Simulation summary

r2SCAN+rVV10 run on bare Rh(111), band of the antisymmetric C-H stretch of CH3 bonded to C (the highest in wavenumber of 3 such; 2 modes per cell) at the reacting site after the step ZnEt2 → ZnEt* + Et*, 1.0 nm² cell (remark: not checked against measurements; the product may have lower forms) finished: IR band intensity per simulation cell (electric field along the surface normal) = 21 km/mol
DFT (PBEsol) run on amorphous SiO2 with 4.1 OH per nm², band of the bend of OH bonded to Hf (mixed with the torsion of OH bonded to Si; one mode per cell) at the reacting site before the step O-H* + O-Hf(OH)3* → (O)2Hf(OH)2* + H2O (earlier: HfCl4 binds at O-H and loses Cl as HCl, then H2O replaces the grafted group's Cl with OH, releasing HCl (three times)), 1.5 nm² cell (remark: not checked against measurements; one small patch, and a learned potential made the glass; less sure, as it couples to atoms that were held; rough, from few k-points) finished: in-plane IR intensity per cell (x + y) = 140 km/mol